Simulation summary

orthorhombic BaTa6O16 (Amm2, orthorhombic), Sn replacing Ta (Sn_Ta) by r²SCAN, against HSE06's band edges -> defect's acceptor level, above the valence-band top 0.41 eV, defect's deepest level, from the nearer band edge 0.41 eV
hexagonal ordered W0.75Mo0.25Se2 (P-6m2, hexagonal), As replacing Se (As_Se) by a hydrogen-like model (on r²SCAN+rVV10's band mass) (remark: a hydrogen-like estimate) -> defect's acceptor level, above the valence-band top 0.10 eV, defect's deepest level, from the nearer band edge 0.10 eV
rhombohedral ordered Cd0.8Zn0.2Te (R3m, rhombohedral), Ag replacing Zn (Ag_Zn) by r²SCAN+rVV10, against HSE06's band edges -> defect's acceptor level, above the valence-band top 0.29 eV, defect's deepest level, from the nearer band edge 0.29 eV
Be2Sn2AsP3 (C2), Ga on Sn's site by a hydrogen-like model (on r²SCAN's band mass) (remark: a hydrogen-like estimate) -> defect's acceptor level, above the valence-band top 0.03 eV, defect's deepest level, from the nearer band edge 0.03 eV
Cu2SiTe2Se (Cmc21), interstitial S by r²SCAN, against HSE06's band edges -> defect's acceptor level, above the valence-band top 0.50 eV, defect's deepest level, from the nearer band edge 0.50 eV
tetragonal Ag6GeO4(SO4) (I4_1/amd, tetragonal), Sc replacing Ge (Sc_Ge) by r²SCAN, against HSE06's band edges -> defect's acceptor level, above the valence-band top 0.26 eV, defect's deepest level, from the nearer band edge 0.26 eV, peak of the defect's emission 0.31 eV, defect's classical barrier to capture 0.11 eV
tetragonal MgHfN2 (I4_1/amd, tetragonal), Al replacing Hf (Al_Hf) by a hydrogen-like model (on r²SCAN's band mass) (remark: a hydrogen-like estimate) -> defect's acceptor level, above the valence-band top 0.00 eV, defect's deepest level, from the nearer band edge 0.00 eV
trigonal ordered Ge0.5Si0.5O2 (P3_121, trigonal), Al replacing Si (Al_Si) by r²SCAN, against HSE06's band edges -> defect's acceptor level, above the valence-band top 2.40 eV, defect's deepest level, from the nearer band edge 2.40 eV
scheelite-type ScVO4, Sn replacing vanadium (Sn_V) by r²SCAN, against HSE06's band edges -> defect's acceptor level, above the valence-band top 0.82 eV, defect's deepest level, from the nearer band edge 0.82 eV
monoclinic SiTeS (P2_1/c, monoclinic), N at an interstitial site (N_i) by r²SCAN+rVV10, against HSE06's band edges -> defect's acceptor level, above the valence-band top 1.43 eV, defect's deepest level, from the nearer band edge 1.24 eV
monoclinic Ag2CdSiTeSe3 (Cm, monoclinic), Cu replacing Cd (Cu_Cd) by r²SCAN+rVV10, against HSE06's band edges -> defect's acceptor level, above the valence-band top 0.06 eV, defect's deepest level, from the nearer band edge 0.06 eV
monoclinic Be2Ge2As3P (C2, monoclinic), Fe replacing Ge (Fe_Ge) by r²SCAN, against HSE06's band edges -> defect's acceptor level, above the valence-band top 0.20 eV, defect's deepest level, from the nearer band edge 0.20 eV